Computed values

With r2SCAN, we obtain for Pd5NiGe4 (space group Pm, No. 6) a minimum first-shell distance around Pd of 2.454 Å and a maximum first-shell bond length around palladium of 3.237 Å.
Calculations on PtPdV6Si4 (space group Pm) with r2SCAN yield a minimum first-shell distance around Pd of 2.486 Å and a maximum first-shell bond length around palladium of 2.956 Å.
Calculations on Pd4AuCuSn4 (space group Pm) with r2SCAN yield a minimum first-shell distance around Pd of 2.568 Å and a maximum first-shell bond length around palladium of 3.053 Å.
Calculations on ordered NbPdSi0.75Ge0.25 (space group Pm, No. 6) with r2SCAN yield a minimum first-shell distance around Pd of 2.382 Å and a maximum first-shell bond length around palladium of 3.107 Å.